Computed values

Crystal & Symmetry & Functional & Result \\
\hline
Li$_3$Mn$_3$Sb$_2$ & Cm, #8 & r²SCAN & volumetric mass density 5.25 g/cc; signed distance to the hull of all other phases (positive above) 167 meV/atom; cohesive energy of the solid 2.75 eV/atom; DOS at the Fermi level 0.31 per eV per atom \\
Cs(OF$_2$)(PF$_6$) & P$\bar{1}$, #2 & r2SCAN+rVV10 & volumetric mass density 3.36 g/cc; signed distance to the hull of all other phases (positive above) 32 meV/atom; cohesive energy of the solid 3.54 eV/atom \\
KYTe$_4$ & P4/nbm, #125 & r2SCAN+rVV10 & volumetric mass density 5.27 g/cc; signed distance to the hull of all other phases (positive above) 5 meV/atom; cohesive energy of the solid 3.65 eV/atom \\
HgCdZn & Fmmm, #69 & r2SCAN+rVV10 & volumetric mass density 10.62 g/cc; signed distance to the hull of all other phases (positive above) 70 meV/atom; cohesive energy of the solid 1.19 eV/atom; DOS at the Fermi level 0.26 per eV per atom \\
Dy$_3$Er$_3$Pb$_2$B$_2$ & Amm2, #38 & r²SCAN & volumetric mass density 9.43 g/cc; signed distance to the hull of all other phases (positive above) 144 meV/atom; DOS at the Fermi level 0.51 per eV per atom \\
KZnGa$_3$P$_4$ & P3m1, #156 & r²SCAN & volumetric mass density 3.78 g/cc; cohesive energy of the solid 3.22 eV/atom \\
La$_4$As$_3$ & I$\bar{4}$3d, #220 & r2SCAN+rVV10 & volumetric mass density 6.70 g/cc; signed distance to the hull of all other phases (positive above) 22 meV/atom; cohesive energy of the solid 5.27 eV/atom; DOS at the Fermi level 1.07 per eV per atom \\
Ruddlesden-Popper Ba$_2$RuO$_4$ & - & r²SCAN & volumetric mass density 6.81 g/cc; signed distance to the hull of all other phases (positive above) -8 meV/atom; cohesive energy of the solid 5.40 eV/atom; DOS at the Fermi level 0.29 per eV per atom \\
NbRe$_5$Te$_8$ & P1, #1 & r2SCAN+rVV10 & volumetric mass density 9.56 g/cc; signed distance to the hull of all other phases (positive above) 7 meV/atom; cohesive energy of the solid 4.89 eV/atom \\
ordered CaSn$_{0.5}$Si$_{0.5}$O$_2$I & P$\bar{1}$, #2 & r2SCAN+rVV10 & volumetric mass density 4.45 g/cc; cohesive energy of the solid 5.19 eV/atom \\
LiTi$_3$O$_4$ & C2/m, #12 & r²SCAN & volumetric mass density 4.85 g/cc; signed distance to the hull of all other phases (positive above) 79 meV/atom; cohesive energy of the solid 6.12 eV/atom; DOS at the Fermi level 0.26 per eV per atom \\
BaTiWO6 & Pmc21 & r2SCAN+rVV10 & volumetric mass density 6.57 g/cc; signed distance to the hull of all other phases (positive above) 48 meV/atom; cohesive energy of the solid 6.62 eV/atom \\
Ag$_3$CuBe$_2$Si$_2$Se$_8$ & P$\bar{4}$, #81 & r²SCAN & volumetric mass density 5.23 g/cc; signed distance to the hull of all other phases (positive above) 24 meV/atom; cohesive energy of the solid 3.58 eV/atom \\
Fe3Ge2O8 & C2/m & r2SCAN+U & volumetric mass density 4.82 g/cc; signed distance to the hull of all other phases (positive above) 64 meV/atom \\
La$_5$Rh$_3$ & P4/ncc, #130 & r²SCAN & volumetric mass density 7.69 g/cc; signed distance to the hull of all other phases (positive above) 10 meV/atom; cohesive energy of the solid 5.16 eV/atom; DOS at the Fermi level 0.72 per eV per atom \\
TaWReBe & F$\bar{4}$3m, #216 & r²SCAN & volumetric mass density 15.97 g/cc; signed distance to the hull of all other phases (positive above) 638 meV/atom; cohesive energy of the solid 6.55 eV/atom; DOS at the Fermi level 0.83 per eV per atom \\
HgAuGaTe2I2 & P21 & r2SCAN+rVV10 & volumetric mass density 6.60 g/cc; cohesive energy of the solid 2.47 eV/atom \\
MnPtO4 & Pnc2 & r2SCAN+U & volumetric mass density 8.76 g/cc \\
Ca$_2$Mg(CO$_3$)$_3$ & Cc, #9 & r²SCAN & volumetric mass density 2.74 g/cc; signed distance to the hull of all other phases (positive above) 22 meV/atom; cohesive energy of the solid 5.96 eV/atom \\
SbAs$_2$Se$_6$ & C2/c, #15 & r2SCAN+rVV10 & volumetric mass density 5.43 g/cc; signed distance to the hull of all other phases (positive above) 111 meV/atom; cohesive energy of the solid 2.84 eV/atom; DOS at the Fermi level 0.28 per eV per atom \\
Nb$_2$Ni & Fmmm, #69 & r²SCAN & volumetric mass density 8.80 g/cc; signed distance to the hull of all other phases (positive above) 74 meV/atom; cohesive energy of the solid 5.93 eV/atom; DOS at the Fermi level 0.73 per eV per atom \\
Hf2Ti3RhSb3 & P63/mcm & PBEsol & volumetric mass density 9.65 g/cc; signed distance to the hull of all other phases (positive above) 143 meV/atom; DOS at the Fermi level 0.96 per eV per atom \\
Hg$_2$Re$_3$O$_{12}$ & P$\bar{3}$, #147 & r²SCAN & volumetric mass density 5.00 g/cc; cohesive energy of the solid 4.82 eV/atom \\
Ag$_2$HgGeTe$_4$ & I$\bar{4}$, #82 & r2SCAN+rVV10 & volumetric mass density 6.55 g/cc; signed distance to the hull of all other phases (positive above) 7 meV/atom; cohesive energy of the solid 2.73 eV/atom \\